First-principles data

When a dangling bond of N3≡Ga• type near the SiO$_2$ interface with both polar faces of GaN (0.7 Å into the GaN from interface 1, the Ga face, (0001), of GaN against SiO2, total charge 0, reaction: Ga• + H2O → Ga-OH + H) is calculated with RPBE (remark: one path at one site in one model; the released atom ends up bonded, not free; more than one step, with one saddle converged; not checked against measurements), the transition-state energy relative to the isolated neutral dangling bond and gas-phase H$_2$O is 1.05 eV.
We ran r²SCAN on HSE06 geometries on a vacancy of O next to a vacancy of O in monoclinic ZrO2 (space group P21/c) (charge -1, spin 1/2, on the O site with 4 Zr at a mean 2.21 Å and the O site with 4 Zr at a mean 2.21 Å, about Ci symmetry, nucleus: O with 3 Zr at 2.06 to 2.12 Å, 2.06 Å from the atom with the most spin, mean of 2 alike) and found that its local spin population from Voronoi analysis is 0.013 electrons.
When SnNi$_2$Mg (space group No. 225) (structure optimized with r2SCAN) is calculated with LAK + Boltzmann transport with a constant mean free path (remark: not checked against measurements), the orbital MR (B ⊥ I, Bλ = 100 T nm, three-axis average) is 0.79 %, the orbital MR (B ⊥ I, Bλ = 1000 T nm, three-axis average) is 18 %, the longitudinal orbital MR (three-axis average, field × mean free path = 100 T nm) is 0.15 % and the longitudinal orbital MR (three-axis average, field × mean free path = 1000 T nm) is 5.9 %.
When CHOH* → CH* + OH* on Si-terminated CoSi$_2$(111) is calculated with RPBE//rev-vdW-DF2 (remark: not checked against measurements), the surface reaction energy ΔE, each adsorbate in its own cell is -0.24 eV.
When the band of the antisymmetric N-H stretch of weakly hydrogen-bonded NH2 bonded to Hf and Si (one mode per cell) at the reacting site before the step N-HfCl3* + NH3 → N-HfCl2(NH2)* + HCl (earlier: HfCl4 binds at N-H and loses Cl as HCl) on β-Si$_3$N$_4$(0001) (NH$_2$: 6.0 nm⁻², NH: 6.0 nm⁻²) (cell area 1.5 nm²) is calculated with GGA-PBEsol, the average length of the stretching bonds is 1.025 Å.
When the Fe$_{i}$-Ga$_{Si}$ associate in diamond cubic Si (space group No. 227) (charge +1, spin 2, about Cs symmetry, nucleus: Si with 4 Si at 2.35 to 2.36 Å, 4.8 Å from the atom with the most spin, mean of 2 alike) is calculated with DD-PBE0 on HSE06 geometries (remark: the isotropic part lacks core polarization), the ²⁹Si isotropic hyperfine coupling constant is -2.58 MHz and the A$_{dip}$(²⁹Si) (A∥ = A$_{iso}$ + 2A_dip) is -1.49 MHz.
We ran r²SCAN on the V$_{O}$-P$_{Si}$ associate in α-quartz SiO$_2$ (space group No. 154) (M$_{tot}$ = 0 μ_B at q = +1, M$_{tot}$ = 1 μ_B at q = 0, metastable state at q = 0) (remark: one vibration describes it poorly; such barriers missed their lab check, and real ones can be far lower) and found that its height of the crossing point above the initial-state minimum in the configuration coordinate diagram, hole capture at q = 0 is 1.35 eV.
When Au$_2$Ba (space group No. 191) (structure optimized with r2SCAN) is calculated with GGA-PBEsol, the average Fermi velocity is 8.32 ×10⁵ m/s.